Computed values

WC run on WVSi2C4 [P3m1, #156], neutral v_Si center (site 2 of 2), supercell size: 32 atoms finished: density of electronic states g(E) within roughly 0.4 eV on either side of the Fermi level = 0.329 states/eV per atom
PBE run on BiSb3SeTe5 [P1], Br substituting for Te (next to 1 Bi and 5 Sb), 1 in 15 finished: calculated HOMO-LUMO energy gap ΔEHL = 0.000 eV
PET-OMAD-S (machine-learned potential) run on Nb5VAs2 (niobium vanadium arsenide) [P-4m2, #115] finished: modulus of rigidity (Hill average) = 79.65 GPa, aggregate Young's modulus Y (VRH) = 206.4 GPa, maximum zone-centre phonon frequency ω_max of the modelled cell = 267.4 cm-1, ΔH_mix relative to V3As (Pm-3n) and Nb3As (Pm-3n) = 33.70 meV/atom
PBEsol run on Mg2SnZnO4 (magnesium tin zinc oxide) [I4mm, #107], (110) surface plane, 8.7 Å thick film finished: calculated band gap Eg = 1.99 eV